{"formula": "Ga2O3 in the amorphous state", "case": "O atom (bonded to 3 Ga; 2.67 Å from the defect) (the higher in coupling of 2 such) at an O vacancy holding two H (charge 0; as two H on metals; the missing O was bonded to 3 Ga; nearest metals Ga at 1.8 Å, Ga at 1.9 Å, Ga at 2.0 Å, Ga at 2.8 Å and Ga at 3.2 Å)", "xc": "HSE06 on r2SCAN geometries", "remark": "such values missed their lab check; a learned potential made the glass", "oxygen-17 quadrupolar coupling C_Q [MHz]": 7.42}
{"formula": "Br-terminated Si(100)-(2×1) (one Br per dimer atom)", "case": "C atom (in CH3; bonded to 3 H, and to Si of the surface) of reacted GaMe3 (split into C2H6BrGa (with Br from the slab, with no bond to the surface) and CH3 (on Si)), areal coverage of 0.85 per square nanometer", "xc": "HSE06 ΔSCF on r2SCAN+rVV10 geometries", "remark": "not checked against measurements; other products may be lower", "ΔEB(C 1s) relative to gas-phase TMGa (C bound to 3 H and Ga) [eV]": -0.58}
{"formula": "GaN(0001), with three Cl for every four top Ga atoms", "case": "one impact of a neutral 25 eV Kr atom, incident along the normal, on a line that passes 1.42 Å from Cl 1.8 Å above the top and 0.16 Å from Ga 0.1 Å below the top, slab at 0 K", "xc": "r2SCAN molecular dynamics", "remark": "one trajectory, not a mean", "largest depth attained by Kr along the inward normal from the uppermost host atom (negative above it) [Å]": -1.10, "distance of closest approach between the projectile and any Cl atom [Å]": 2.11, "distance of closest approach between the projectile and any Ga atom [Å]": 1.88, "distance of closest approach between the projectile and any N atom [Å]": 2.37, "maximum N recoil energy in the slab [eV]": 0.50, "maximum Ga recoil energy in the slab [eV]": 5.20}
{"formula": "monoclinic InGaZnO4", "sg": "P2/m", "case": "fluorine-fluorine pair (F_i–F_i), ordered cation arrangement, net magnetization 0 μB (q = 0), 1 μB (q = -1), local-minimum rather than ground-state structure for q = 0", "xc": "HISS", "remark": "it has rearranged away from the named sites; one charge is never the lowest (negative U); this method missed its lab check", "ε(0/-) − Ev [eV]": 2.10, "Ec − ε(0/-) [eV]": 1.94}
{"formula": "Ar at the Σ5 (310)[001] symmetric tilt grain boundary in bcc Mo", "case": "one solute atom per 0.78 nm²", "xc": "DFT-PBEsol", "remark": "only its sign in r2SCAN was checked against measurements", "Rice-Wang embrittlement energy per solute atom, signed negative for embrittlers and positive for cohesion enhancers, solute not redistributed after cleavage [eV]": -6.14}
{"formula": "amorphous In-Ga-Zn-O (In:Ga:Zn = 2:1:1)", "case": "O atom (bonded to 3 In and 1 Zn; to 3 In and 1 Ga without the defect; 2.69 Å from the defect) at an O vacancy holding one H (charge +1; as H on metal; the missing O was bonded to 1 In, 2 Ga and 1 Zn; nearest metals Ga at 1.8 Å, Zn at 1.8 Å, In at 2.2 Å, Ga at 2.9 Å and In at 3.7 Å)", "xc": "HSE06 on r2SCAN geometries", "remark": "such values missed their lab check; a learned potential made the glass", "oxygen-17 quadrupolar coupling C_Q [MHz]": 2.97}
{"formula": "hydrolytic cleavage of the silicon–oxygen bond of the SiO2 model compound Si(OSiH3)(OH)2-OH facilitated by aqueous H3PO4", "case": "3 extra explicit H2O, [etchant] = 1 M, associative pathway", "xc": "PBE0-D3(BJ)/SMD//B3LYP-D4", "remark": "this method missed its lab check; the change with temperature is unreliable", "log10 of the pseudo-first-order Eyring rate constant per bond in s⁻¹ at 80 °C and 1 mol/L etchant": -0.4, "log10 of the pseudo-first-order Eyring rate constant per bond in s⁻¹ at 160 °C and 1 mol/L etchant": 0.0}
{"formula": "1.4×10²¹ cm⁻³ C-doped InAlP2 (P-4m2 host, Al-site dopant fraction 12.5%)", "case": "long-range-ordered alloy, q = 0 dopant with periodic images, r2SCAN lattice of the undoped host, site point group m, no SOC", "xc": "LAK on r2SCAN geometries", "remark": "not checked against measurements; another form is close in energy, and other methods may prefer it; the valence band edge is ill-defined", "calculated center energy of the second-lowest majority-spin in-gap band relative to Ev [eV]": 2.06, "calculated lowest energy of the second-lowest majority-spin impurity band in the forbidden gap, measured from the valence-band maximum [eV]": 1.71, "calculated E_top − E_VBM of the second-lowest majority-spin impurity band in the gap [eV]": 2.26, "fractional occupancy of the second-lowest impurity band in the band gap, majority spin [%]": 0.0, "localisation on C of the next-to-lowest majority-spin impurity band in the gap [%]": 13, "contribution of the neighbors of C to the second-lowest majority-spin impurity band in the gap [%]": 30}
{"formula": "SiH3SiHSiH3 adsorbed on Si-terminated tetragonal MoSi2(112) precovered with 14.5 F per nm²", "case": "1.24 nm² cell", "xc": "r2SCAN+rVV10//rev-vdW-DF2", "remark": "the same calculation in rev-vdW-DF2 missed its lab check on clean surfaces; the surface itself rearranges; the layer rearranges into a higher form than its reference, and a lower one may exist; the layer has a lower arrangement that the search missed; may include a further rebuilding of the surface", "formation energy relative to SiH4(g) and H2(g) [eV]": 0.16, "ΔE_ads relative to the clean surface (positive = weaker adsorption) [eV]": 1.25}
{"formula": "the reaction CO* → C* + O* on Si-terminated NbSi2(10-12) precovered with 13.7 Si per nm²", "case": "1.53 nm² cell", "xc": "harmonic transition-state theory on rev-vdW-DF2", "remark": "this method missed its lab check on clean surfaces' barriers; the surface itself rearranges; the layer has a lower arrangement that the search missed", "log10(k1/s⁻¹), forward step, T = 200 °C": 4.5, "log10(k1/s⁻¹), forward step, T = 300 °C": 6.0, "log10(k1/s⁻¹), forward step, T = 400 °C": 7.1}
{"formula": "first transition state in the aqueous cleavage of the Ge-O bond of Ge(OH)3-OSiH3 (a cluster model of SiGe's oxide) by HF2⁻", "case": "6 further explicit waters, etchant at 1 mol/L, associative path; at this point: Ge-F forms", "xc": "B3LYP-D4/C-PCM", "Ge–O distance to the leaving group [Å]": 1.794, "imaginary frequency magnitude [cm-1]": 119, "bond-forming Ge–F distance [Å]": 2.444, "∠(forming bond, bond to LG) [deg]": 177}
{"formula": "α-cristobalite SiO2(101) with 4.9 single Si-OH groups per nm²", "case": "reaction O-H* + O-WF5* → (O)2WF4* + HF (later ligand exchange; following O-H* + WF6 → O-WF5* + HF; the grafted W is bonded to one O of the surface), surface cell area 1.63 nm²", "xc": "transition-state theory on RPBE//r2SCAN+rVV10", "remark": "r2SCAN+rVV10 missed its lab check on barriers", "common logarithm of the reaction rate constant over the barrier (s⁻¹) at T = 100 °C": -13.5, "common logarithm of the reaction rate constant over the barrier (s⁻¹) at T = 200 °C": -8.2, "common logarithm of the reaction rate constant over the barrier (s⁻¹) at T = 300 °C": -4.8, "common logarithm of the reaction rate constant over the barrier (s⁻¹) at T = 400 °C": -2.4}